DFT results

Compound	Symmetry	Case	Method	Remark	Result
amorphous InGaZnO_x (In/Ga/Zn molar ratio 4/1/1)	-	In atom (bonded to 6 O; 3.70 Å from the defect) at interstitial H (charge -1; as H on metal; nearest metals Zn at 1.6 Å, In at 1.9 Å, Ga at 2.8 Å, In at 2.9 Å and Ga at 3.0 Å)	r2SCAN	such values missed their lab check, which had only other elements; a learned potential made the glass; usually not the lowest form at this charge; includes a lasting rearrangement of the glass; the sign means little, as η is near 1	C_Q (e²qQ/h) of ¹¹⁵In -108 MHz; EFG asymmetry parameter η 0.93
h-boron nitride	P63/mmc, no. 194	point defect B(N), at the measured lattice, charge +1, spin 1/2, about C1 symmetry, nucleus: N with 3 B at 1.44 to 1.47 Å, 2.56 Å from the atom with the most spin	DD-PBE0 on HSE06 geometries	the state is in doubt	¹⁴N Fermi contact hyperfine constant 14.6 MHz; dipolar hyperfine coupling T of ¹⁴N (A∥ = A_iso + 2T) 3.53 MHz; ¹⁴N quadrupole coupling constant e²qQ/h -0.34 MHz; spin density integrated over the atom's Voronoi cell 0.056 electrons